Compound & System & Functional & Remark & Shortest Ni-Si distance (adsorbate Ni, surface Si) [Å] & d_min(Ni_ads-Ni_surf) [Å] & Shortest Cl-Ni distance (adsorbate Cl, surface Ni) [Å] & Shortest Cl-Si distance (adsorbate Cl, surface Si) [Å] & d_Ni–Cl of the adsorbed species [Å] \\
\hline
NiCl₂ adsorbed on Ni-terminated δ-Ni₂Si(100) (axes b < a < c) precovered with 5.7 Cl per nm² & 1.05 nm² of surface per periodic cell & rev-vdW-DF2 & an adsorbed state may be short-lived; it may split as it lands & 2.30 & 2.51 & 2.30 & 2.53 & 2.34 \\